Simulation summary

compound & symmetry & system & method & result \\
\hline
tetragonal SnSiO₄ & I4̄, No. 82 & (100) surface, d_slab = 10.5 Å & HSE06@PBE & VBM depth below vacuum 9.35 eV \\
TaMoS4 & Pmmn & - & r2SCAN+rVV10 & heat of formation -1.15 eV per atom \\